{"compound": "Pd6Sb2P (10-10)", "space_group": "#189", "system": "t_film = 12.0 Å", "method": "SCAN+rVV10", "remark": "doubtful: it includes the strain energy of another functional's geometry", "surface energy σ [J/m2]": 0.96}
{"compound": "Hf3S4SeTe", "space_group": "#8", "system": "bismuth on the selenium site, substituted fraction x = 1/4", "method": "SOGGA", "theoretical energy gap between occupied and unoccupied states [eV]": 0.000}
{"compound": "Hg3Zn3Se2Te4", "space_group": "Pmm2", "system": "Ga substituting for Hg (site 2 of 3), 1 in 6", "method": "r²SCAN+D3(BJ)-ATM", "theoretical energy gap between occupied and unoccupied states [eV]": 0.000}
{"compound": "NbCrTe5", "space_group": "#11", "method": "GGA-PBEsol", "E_form [eV/atom]": -0.28}
{"compound": "HfZr3S8", "space_group": "#10", "system": "isolated sheet, 1 monolayer", "method": "LDA", "harmonic mean of the directional hole effective masses [mₑ]": 0.243}
{"compound": "LaPdSn2 (100)", "space_group": "#63", "system": "t_film = 11.2 Å", "method": "r²SCAN", "DOS within ~0.2 eV of EF [states/eV per atom]": 0.599}
{"compound": "Ta4SnC2P (11-20)", "space_group": "#187", "system": "t_film = 8.1 Å", "method": "PET-MAD-S 1.6 (machine-learned potential)", "surface energy σ [J/m2]": 2.41}
{"compound": "NbRu5Al4 (110)", "space_group": "#123", "system": "t_film = 6.4 Å", "method": "HSEsol+SOC", "theoretical Eg [eV]": 0.00}